With rVV10, we obtain for rhombohedral ordered In0.5Ga0.5S0.5Se0.5 (space group R3m, no. 160) (ε_biax = +1.6% in the (0001) plane) a volume per atom of 26.9 Å3/atom.
With PBEsol, we obtain for monoclinic ordered In0.6Ga0.4N (space group C2/m, no. 12) a volume per atom of 11.4 Å3/atom.
With WC, we obtain for Mg2RuH6 (space group Fm-3m) (remark: doubtful) a m_h* (harmonic average over directions) of 7.744 m_e.
Calculations on orthorhombic ordered In0.25Sc0.75N (space group Imm2, no. 44) (lattice fixed to that of GaSc3N4) with r2SCAN yield an average electron effective mass of 0.61 m_e.
With r2SCAN, we obtain for monoclinic Sr2Au2TiSe5 (space group C2/m, no. 12) a volume per atom of 24.0 Å3/atom.
Calculations on cubic TiFe4Ir (space group F-43m, no. 216) (uniaxial ε_[001] = +2.4%, ε_⊥ = 0) with rVV10 yield a net spin moment of 1.23 μB per atom.
Calculations on monoclinic TiS3 (titanium trisulfide) (space group P2_1/m, no. 11) (under +4.5% shear between [010] and [001]) with r²SCAN+D3(BJ) yield an E(ε) − E(0) of 2.637 meV per atom and a tangential stress of 0.984 GPa.
Calculations on hexagonal ordered Si0.5Ge0.5 (space group P-6m2, no. 187) (ε_biax = +1.5% in the (10-10) plane) with GFN1-xTB (tight binding) yield a volume per atom of 23.6 Å3/atom.
With MACE-MPA-0 (machine-learned potential), we obtain for Zr4InBi (space group Cmmm) (+3% biaxial strain in the (100) plane) an E(ε) − E(0) of 21.32 meV per atom and an average of the two in-plane principal stresses (tension taken as positive) of 4.666 GPa.
With LDA, we obtain for tetragonal Cs2GeCl3Br (space group I4mm, no. 107) an average electron effective mass of 0.21 m_e.
With r²SCAN+rVV10, we obtain for CaRh2 (space group Fd-3m) a volume per atom of 17.5 Å3/atom.
With PBEsol+DMFT, we obtain for tetragonal Mn2FeCoC4 (space group I-4, no. 82) a maximum dynamically screened moment of a d shell in the paramagnetic state of 0.632 μB, a largest instantaneous d-electron local moment of 1.943 μB and a quasiparticle mass enhancement of 1.793.
Calculations on tetragonal Nd2MnReGa2 (space group P-4m2, no. 115) with PET-OMat-S (machine-learned potential) yield a lowest q = 0 optical phonon frequency ν_opt (minus sign if imaginary) of 60.45 cm-1.
With HSE06+D3(BJ), we obtain for rhombohedral ordered InAl0.5Ga0.5Se3 (space group R3m, no. 160) (+0.75% axial strain in the [11-20] direction) a theoretical lowest direct band-gap energy E_dir of 1.418 eV.
Calculations on rhombohedral Bi3Se4 (space group R-3m, no. 166) (external pressure of 1.5 GPa) with r²SCAN+D3(BJ) yield a theoretical electronic band gap of 0.00 eV.
With rVV10, we obtain for monoclinic C24H28N2O4 (space group C2/c, no. 15) (external pressure of 3 GPa) a theoretical electronic band gap of 1.36 eV.